Hf2Si3Ge5 (R3m, #160) by r2SCAN meta-GGA => density 5.570 g/cm³, mean distance to the nearest neighbour 2.448 Å, lattice constant a 3.994 Å, lattice constant c 52.09 Å, mean distance from the Hf site to its 4 nearest neighbours 2.621 Å
DyMn2GeSi (I4mm, #107) by DFT (PBEsol) => density 7.959 g/cm³, mean distance to the nearest neighbour 2.474 Å, lattice constant a 3.876 Å, lattice constant c 10.36 Å, mean distance from the Dy site to its 16 nearest neighbours 3.123 Å